DFT results

NbWMo [Fmm2] by r²SCAN -> E_form -0.1 eV atom⁻¹